Simulation summary

Task: estimate the r2SCAN+rVV10 result for a short-circuited Pt(111)/Hf₀.₅Zr₀.₅O₂(111)/Pt(111) capacitor with the film in the ferroelectric Pca2_1 phase (6 cation planes thick, ordered alloy, fcc Pt strained to fit the film, abrupt single-domain model, polarization counted from cubic fluorite, polarized from bottom to top, with one O vacancy just above cation plane 4 from the bottom (by its place in the cubic fluorite), on a site that is threefold in the bulk, one per 45 Å², neutral cell) (remark: not checked against measurements; an electrode reconstructed; the defect may be spread over several sites).
Answer: distance from the emptied site to the nearest Zr (after relaxation) 2.10 Å, distance from the emptied site to the nearest O (after relaxation) 1.62 Å and distance from the emptied site to the nearest Hf (after relaxation) 2.32 Å